First-principles data

Q: What does r²SCAN with HSE06 band edges give for O-site N in triclinic La2W2O9 (Wyckoff 2i, at 0.49 0.15 0.72 in direct coordinates) (remark: further charges may be stable)?
A: The number of unpaired electrons per defect of charge +3 is 0.00, the number of unpaired electrons per defect of charge +2 is 1, the number of unpaired electrons per defect of charge +1 is 0.00 and the number of unpaired electrons per defect of charge -1 is 0.00.